{"compound": "monoclinic As3 Hf1 La1 Pb1", "space_group": "No. 11", "method": "DFT (PBEsol)", "ρ [g/cm³]": 8.723, "mean nearest-neighbor separation [Å]": 2.741, "unit-cell parameter a [Å]": 8.002, "b [Å]": 3.931, "lattice constant c [Å]": 9.591, "angle β between the conventional lattice vectors a and c [deg]": 109.0}
{"compound": "hexagonal Bi1 Cl5", "space_group": "No. 194", "method": "HSE06+D3", "ρ [g/cm³]": 3.149, "mean nearest-neighbor separation [Å]": 2.412, "unit-cell parameter a [Å]": 7.628, "lattice constant c [Å]": 8.083, "mean Bi-site bond distance (CN = 5) [Å]": 2.416}